Q: What does HSE06 give for Ca1 La2 Mg5 (100) in I4/mmm (5.0 Å film) (remark: doubtful: the cells may differ in a second way, such as a distortion that only some of them made, so their differences needn't come from the stated change)?
A: The density of states within about 0.2 eV of the Fermi level is 0.624 states/eV per atom.